Calculations on InNi4 (I4/m, #87) with r2SCAN yield an elastic modulus c16 of -27.9 GPa.
With r²SCAN+rVV10, we obtain for Rb2NaAlP2 (Ibam) an effective mass of electrons of 0.24 m_e.
With r²SCAN+rVV10 shifted to the HSE06 gap, we obtain for ordered Cd0.5Zn0.5Te0.5Se0.5 (Cc, #9) a calculated absorption threshold measured from the band-gap energy of 0.11 eV, a direct-transition absorption onset at α = 10 × 10⁴ cm⁻¹ of 3.11 eV, a direct absorption coefficient at 589 nm of 3.2 per μm and a theoretical maximum power conversion efficiency of a 0.5 μm thick solar cell from direct absorption of 24.0 %.
Calculations on In6Si4Y11 (I4/mmm, #139) with r2SCAN (remark: metallic, and in good metals electrons carry most of the heat) yield a bulk/shear modulus ratio of 1.57, a longitudinal sound velocity vL of 4.85 km/s, a vt of 2.85 km/s, an average elastic wave velocity vm of 3.16 km/s, a Debye temperature TD of 319 K and a glass limit of κ_lat of 0.68 W m⁻¹ K⁻¹.
With r²SCAN+rVV10, we obtain for InGaSe3 (Cmc21) a magnitude of CQ(Ga) of 13.6 MHz and a highest ν_NQR(Ga) of 7.61 MHz.
Calculations on BaSiAs3 (P1) with r²SCAN+rVV10 yield an elastic modulus c45 of -0.9 GPa, an elastic modulus c46 of -0.5 GPa and an elastic modulus c56 of -0.5 GPa.
With r2SCAN, we obtain for Ba2Ag3In6 (P-62m) a Bader partial charge averaged over Ba sites of 1.28 e, a Bader partial charge averaged over Ag sites of -0.68 e and a Bader partial charge averaged over In sites of -0.09 e.
Calculations on Cl6K5Na (C2/m, #12) with r²SCAN+rVV10 yield a DOS effective mass md* of the conduction band of 0.44 m_e, a conduction band effective density of states Nc at 300 K of 7.4e+18 cm^-3, an energy distance from the lowest conduction band to the next of 1.94 eV, a mh of 3.8 m_e, a mh* (DOS) of 5.9 m_e and an effective valence band density of states (300 K) of 3.6e+20 cm^-3.
With r²SCAN+rVV10, we obtain for La4PTeSe2 (P2/m) a bulk modulus of 71 GPa.
With r2SCAN, we obtain for Hf3O8PbRb2 (R3m, #160) an effective mass of electrons of 1.10 m_e.
Calculations on CoNiPd2 (P4/mmm, #123) with r2SCAN yield an average atomic basin volume of cobalt from Bader analysis of 10.8 Å3, an average atomic basin volume of nickel from Bader analysis of 11.0 Å3 and an average atomic basin volume of palladium from Bader analysis of 15.1 Å3.
Calculations on Rb4La3UTe8 (R-3m) with r²SCAN+rVV10 yield a magnetic moment of 0.19 μ_B/atom.
With r2SCAN, we obtain for K2BrClF8 (Immm) a hole eff. mass (a direction) of 3.0 m_e, a mh* (∥ b) of 3.4 m_e and a hole effective mass along [001] of 40 m_e.
With r2SCAN, we obtain for BaCoCuLaO5 (P4mm, #99) an antiferromagnetic transition temperature of 435 K, a mean-field ordering temperature of 815 K, a Curie-Weiss temperature θCW of -858 K, a bandwidth of the spin-wave dispersion of 453 meV, a largest spin-wave velocity of 59 km/s and a minimum spin-wave velocity of 6.4 km/s.
With HSE06, we obtain for Na3Rh2S6V (C2/m, #12) a calculated lowest direct bandgap of 2.20 eV.
Calculations on CaF11Zr2 (Ibam, #72) with r2SCAN yield an E_form of -3.72 eV atom⁻¹.
With HSE06, we obtain for Sc2GeTe (P63/mmc) a calculated energy band gap of 0.00 eV.
With r²SCAN+rVV10, we obtain for Y3MgC3 (Pmma) a L* value of 63, a redness (a*) of 5, a CIELAB b* (+ yellow, − blue) of -4 and a CIELAB chroma of 6.
Calculations on Rb2PdMoS4 (Fddd) with r²SCAN+rVV10 yield an effective mass of electrons of 2.80 m_e.
With r2SCAN, we obtain for AlMg3Pd12 (P4/mmm, #123) an average interband ε₂ between 800 and 2500 nm of 37.
Calculations on ordered Ta0.5Nb0.5IrSn (Pm, #6) with r2SCAN yield a volume per atom of 19.8 Å³ per atom.
Calculations on Re3Tc (P63/mmc, #194) with r2SCAN yield a reflectance at a wavelength of 450 nm of 57 %, a reflectance at a wavelength of 550 nm of 57 %, a reflectance at a wavelength of 633 nm of 57 % and a reflectance at a wavelength of 650 nm of 57 %.
With r2SCAN, we obtain for Tl2CuAsO4 (P21/c) a volume per atom of 17.3 Å³ per atom.
With r²SCAN+rVV10, we obtain for BiInZr (I4/mmm, #139) an intraband plasma frequency of 3.24 eV, an RMS Fermi velocity of 6.52 ×10⁵ m/s, an electrical resistivity times electron MFP of 32.6 ×10⁻¹⁶ Ω m², a lowest free-carrier plasma energy of 2.38 eV, a max. plasma freq. of 3.59 eV and a resistivity × MFP along the best axis of 25.9 ×10⁻¹⁶ Ω m².
Calculations on CCl14Zr6 (Cmce, #64) with r2SCAN yield a bulk modulus of 24 GPa.
Calculations on FeMn3Ni2O24P6 (P1, #1) with r²SCAN+U yield an elastic modulus c11 of 220 GPa, an elastic modulus c12 of 119 GPa, an elastic modulus c13 of 109 GPa, an elastic modulus c22 of 233 GPa, an elastic modulus c23 of 107 GPa and an elastic modulus c33 of 240 GPa.
With r2SCAN, we obtain for the 193Ir nuclear gamma resonance (NGR) spectrum of IrMo2Ta3 (P4/mmm, #123) an Ir Mössbauer shift δ (w.r.t. Ir metal) of 1.32 mm/s.
Calculations on H2O5Pa2 (Cmmm, #65) with HSE06 yield a calculated lowest direct bandgap of 4.33 eV, a calculated fundamental gap including spin–orbit effects of 3.85 eV and a calculated direct band gap with SOC of 3.91 eV.
Calculations on Ag2Au2Sn (P4/mbm, #127) with r2SCAN yield a worst-axis ρ0λ of 13.5 ×10⁻¹⁶ Ω m².
Calculations on V11FeB8 (P2/m) with r2SCAN yield a worst-axis ρ0λ of 25.5 ×10⁻¹⁶ Ω m² and a spin polarisation of the current of -22 %.
Calculations on B4InIr4 (P42/n, #86) with r2SCAN yield a bulk modulus of 234 GPa.
With r2SCAN, we obtain for B2Co3Ta (P6/mmm, #191) an imaginary part of the dielectric constant due to interband transitions at 0.5 eV of 48, an imaginary part of the dielectric constant due to interband transitions at 0.75 eV of 45, an imaginary part of the dielectric constant due to interband transitions at 1 eV of 27, an imaginary part of the dielectric constant due to interband transitions at 1.25 eV of 29, an imaginary part of the dielectric constant due to interband transitions at 1.5 eV of 36 and an imaginary part of the dielectric constant due to interband transitions at 2 eV of 21.